Within r2SCAN+rVV10, a surface N atom (bonded to 2 Si, and to Al of the adsorbate; level with the adsorbate-free surface's top heavy atom; one of 2 alike) beside reacted AlCl3 (split into AlCl (on N) and 2 × Cl (on Si)) on bare (10-10) β-Si3N4 (coverage = 0.76/nm2) (remark: other products may be lower) is found to have a N-Si bond distance of 1.69 Å and a nitrogen–aluminum bond distance to the adsorbate of 1.82 Å.